{"compound": "tetragonal Mo2N", "space_group": "#141", "system": "freestanding 0.75-nm-thick (101)-oriented thin film, 12 atomic layers, both faces Mo-terminated and cut 0.94 Å above the next Mo/N layer, 300 K, current along [1-1-1]", "method": "PBEsol on rescaled r²SCAN geometries", "remark": "not checked against measurements", "G_ball/W (ΔEF = -0.2 eV) [G₀/nm]": 6.56, "G_ball/W (ΔEF = -0.1 eV) [G₀/nm]": 5.35, "G_ball/W (ΔEF = +0.1 eV) [G₀/nm]": 5.30, "G_ball/W (ΔEF = +0.2 eV) [G₀/nm]": 4.55}
{"compound": "Ir", "space_group": "Fm-3m", "system": "free-standing 0.77 nm thick (100) film, 4 atomic layers, with 6.7 Cl atoms/nm² adsorbed in an ordered layer on the top face, 300 K, current along [001]", "method": "DFT-r2SCAN", "remark": "not checked against measurements", "G_ball/W (ΔEF = -0.2 eV) [G₀/nm]": 15.8, "G_ball/W (ΔEF = -0.1 eV) [G₀/nm]": 14.9, "G_ball/W (ΔEF = +0.1 eV) [G₀/nm]": 13.9, "G_ball/W (ΔEF = +0.2 eV) [G₀/nm]": 12.8}
{"compound": "cubic Mo", "space_group": "#229", "system": "freestanding 1.1-nm-thick (100)-oriented thin film, 7 atomic layers, 300 K, current along [011]", "method": "PBEsol on rescaled r²SCAN geometries", "remark": "not checked against measurements; functionals differ widely on its moments", "G_ball/W (ΔEF = -0.2 eV) [G₀/nm]": 11.8, "G_ball/W (ΔEF = -0.1 eV) [G₀/nm]": 14.4, "G_ball/W (ΔEF = +0.1 eV) [G₀/nm]": 15.1, "G_ball/W (ΔEF = +0.2 eV) [G₀/nm]": 14.6}
{"compound": "hexagonal MoP", "space_group": "#187", "system": "freestanding 1.11-nm-thick (0001)-oriented thin film, 7 atomic layers, both faces Mo-terminated, with 5.5 F atoms/nm² adsorbed in an ordered layer on the top face, 300 K, current along [1-100]", "method": "RPBE on rescaled r²SCAN geometries", "remark": "not checked against measurements; functionals differ widely on its moments", "G_ball/W [G₀/nm]": 8.91, "ballistic conductance per unit area [×10¹⁵ S/m²]": 0.616, "ballistic conductance per unit area relative to bulk": 1.03, "σ/σ_bulk (same constant τ)": 0.468, "fraction of the adsorbate-free film's ballistic conductance along the same lattice direction": 0.944}
{"compound": "cubic TiN", "space_group": "#225", "system": "freestanding 0.64-nm-thick (100)-oriented thin film, 3 atomic layers, with 5.6 Cl atoms/nm² adsorbed in an ordered layer on the top face, 300 K, current along [011]", "method": "PBEsol on rescaled r²SCAN geometries", "remark": "not checked against measurements", "G_ball/W (ΔEF = -0.2 eV) [G₀/nm]": 7.18, "G_ball/W (ΔEF = -0.1 eV) [G₀/nm]": 7.23, "G_ball/W (ΔEF = +0.1 eV) [G₀/nm]": 7.60, "G_ball/W (ΔEF = +0.2 eV) [G₀/nm]": 8.49}
{"compound": "hexagonal Ru", "space_group": "#194", "system": "freestanding 1.41-nm-thick (10-10)-oriented thin film, 12 atomic layers, both faces Ru-terminated and cut 0.78 Å above the next layer, 300 K, current along [1-210]", "method": "RPBE on rescaled r²SCAN geometries", "remark": "not checked against measurements; functionals differ widely on its moments", "G_ball/W [G₀/nm]": 24.6, "ballistic conductance per unit area [×10¹⁵ S/m²]": 1.34, "ballistic conductance per unit area relative to bulk": 0.936, "σ/σ_bulk (same constant τ)": 0.697, "majority-spin fraction of the ballistic conductance [%]": 52}
{"compound": "orthorhombic TiSi2", "space_group": "#70", "system": "freestanding 1.7-nm-thick (001)-oriented thin film, with a the shortest axis and c the longest, 8 atomic layers, with 5.1 N atoms/nm² adsorbed in an ordered layer on the top face, 300 K, current along [100]", "method": "PBEsol on rescaled r²SCAN geometries", "remark": "not checked against measurements; functionals differ widely on its moments", "G_ball/W (ΔEF = -0.2 eV) [G₀/nm]": 10.9, "G_ball/W (ΔEF = -0.1 eV) [G₀/nm]": 10.9, "G_ball/W (ΔEF = +0.1 eV) [G₀/nm]": 10.6, "G_ball/W (ΔEF = +0.2 eV) [G₀/nm]": 11.5}
{"compound": "Al3Sc", "space_group": "Pm-3m", "system": "free-standing 0.61 nm thick (100) film, 3 atomic layers, both faces Al-terminated, with 6 F atoms/nm² adsorbed in an ordered layer on the top face, 300 K, current along [010]", "method": "RPBE on rescaled r²SCAN geometries", "remark": "not checked against measurements", "G_ball/W [G₀/nm]": 5.35, "ballistic conductance per unit area [×10¹⁵ S/m²]": 0.668, "ballistic conductance per unit area relative to bulk": 1.16, "σ/σ_bulk (same constant τ)": 0.878, "fraction of the adsorbate-free film's ballistic conductance along the same lattice direction": 0.944}